At the PBEsol level, ordered In0.25Al0.5Ga0.25As0.5Sb0.5 (space group No. 8) shows a median energy of the optical transitions of 3.347 eV.
According to PBEsol, BiPO4 (bismuth phosphate) (space group No. 63) has a median energy of the optical transitions of 7.156 eV.
According to mTASK, Li3N (lithium nitride) (space group No. 221) has a median energy of the optical transitions of 4.599 eV.
At the PBEsol level, HgLi2SiSSe3 (space group No. 8) shows a median energy of the optical transitions of 4.980 eV.
According to PBEsol, Rb2KNb3O9 (space group P3m1) (at 6 GPa) has a median energy of the optical transitions of 5.418 eV.
According to LDA, GeF4 (space group I-43m) (at 3 GPa) has a median energy of the optical transitions of 12.82 eV.
According to r2SCAN, AgMg2O6I (space group No. 146) has a median energy of the optical transitions of 10.00 eV.
According to r2SCAN, ordered CaMgSi0.5Ge0.5 (space group No. 26) has a median energy of the optical transitions of 2.545 eV.
At the HSE06+D3 level, CO14 (space group No. 166) shows a median energy of the optical transitions of 13.06 eV.
At the rev-vdW-DF2 level, PdTeO3 (space group No. 11) (under biaxial strain of -1% in the (001) plane) shows a median energy of the optical transitions of 4.198 eV, an energy relative to the unstrained cell of 0.653 meV/atom and a mean in-plane stress, positive in tension of -0.524 GPa.
According to r2SCAN+D4, PICl6 (space group P-421m) (at 8 GPa) has a median energy of the optical transitions of 7.759 eV.
According to SCAN, Ti2CaO5 (space group No. 2) has a median energy of the optical transitions of 6.810 eV.
According to mTASK, beta-molybdenum disilicide (-1.5% uniaxial deformation along [11-20], cell otherwise fixed) has a median energy of the optical transitions of 4.040 eV.
According to r2SCAN, chalcopyrite silver aluminum selenide (space group No. 122) has a median energy of the optical transitions of 5.851 eV.
According to r2SCAN, GaAl2N3 (space group Imm2) has a median energy of the optical transitions of 8.908 eV.
At the AM05 level, KNbO3 (potassium niobate) (space group No. 221) shows a median energy of the optical transitions of 4.584 eV.
At the TASK level, BaHfS3 (space group R-3) shows a median energy of the optical transitions of 7.144 eV.
According to PBEsol, scheelite-type ZnSrF4 (under biaxial strain of +1% in the (100) plane) has a median energy of the optical transitions of 12.86 eV, an energy relative to the unstrained cell of 0.302 meV/atom and a mean in-plane stress, positive in tension of 0.717 GPa.
At the LDA level, ordered Mg0.5Zn0.5S0.25Se0.75 (space group No. 113) shows a median energy of the optical transitions of 5.733 eV.
According to MS2, BiCa2SbO6 (space group No. 148) has a median energy of the optical transitions of 6.806 eV.
At the PBEsol level, 2H-silver aluminate (under biaxial strain of +1.2% in the (11-20) plane) shows a median energy of the optical transitions of 4.690 eV, an energy relative to the unstrained cell of 3.852 meV/atom and a mean in-plane stress, positive in tension of 4.890 GPa.
At the mTASK level, zinc-blende magnesium selenide (space group No. 216) shows a median energy of the optical transitions of 9.374 eV.
At the LDA level, Cs2PdHgBr6 (space group I4/mmm) shows a median energy of the optical transitions of 3.655 eV.
At the r2SCAN level, ordered In0.6Al0.4P0.6Sb0.4 (space group No. 44) (lattice parameters set to In3Al2As3Sb2 values) shows a median energy of the optical transitions of 3.885 eV.
According to HSE06+BSE, cubic magnesium germanide (-1% uniaxial deformation along [001]) has a median energy of the optical transitions of 2.845 eV.
At the HSE06+BSE level, KSrAs (space group P4/nmm) shows a median energy of the optical transitions of 3.103 eV.
At the r2SCAN level, Ga2Ca3O6 (space group No. 139) shows a median energy of the optical transitions of 9.093 eV.
According to G0W0+BSE, 8H-silicon carbide (+3.6% [11-20]/[1-100] shear strain) has a median energy of the optical transitions of 7.421 eV.
At the r2SCAN level, AlScY2O6 (space group No. 148) shows a median energy of the optical transitions of 9.200 eV.
At the r2SCAN level, Ag2O (silver oxide) (space group No. 74) shows a median energy of the optical transitions of 3.411 eV.
At the revTPSS level, ordered Sc0.25Al0.75N (space group No. 38) (C2 ordered phase) shows a median energy of the optical transitions of 7.006 eV.
According to G0W0+BSE, wolframite indium niobate (+0.5% uniaxial deformation along [010]) has a median energy of the optical transitions of 8.167 eV.